With DFT (PBEsol), we obtain for monoclinic Bi5As3Te6 [#6] a mean distance from Bi to its 3 nearest neighbours of 3.004 Å and a mean distance from As to its 3 nearest neighbours of 2.840 Å.